DFT results

1. SrCaF4 (Cmmm): evGW@r2SCAN theoretical Eg 11.55 eV
2. WFe2Ni (P4/mmm), at 2.5 GPa: SCAN theoretical Eg 0.00 eV
3. Be2Zn3S4Se (I-4m2), +1.2% shear strain between [100] and [001]: HSE06 theoretical Eg 3.86 eV
4. IrCu2Al3 (P-3m1): HSE06 theoretical Eg 0.00 eV
5. Mg7ZnO8 (R-3m): PBEsol theoretical Eg 3.49 eV
6. TaNbAsBi (Pc): OFR2 theoretical Eg 0.00 eV
7. Hg5S4Te (R3m): PBEsol+U theoretical Eg 0.00 eV
8. SrNi2Si (R-3m): r2SCAN+rVV10 theoretical Eg 0.00 eV